Simulation summary

1. perovskite BaTiO$_3$:Hf (5 Hf_Ti per 8 f.u.), stress-free crystal modeled by one SQS with Pm symmetry, pseudocubic lattice constants a ≤ b ≤ c: DFT (LDA) (remark: not checked against measurements; the cell is polar, so this may be a frozen ferroelectric's response; includes local shifts around the defects) ionic polarisation using formal charges 9.2 μC/cm2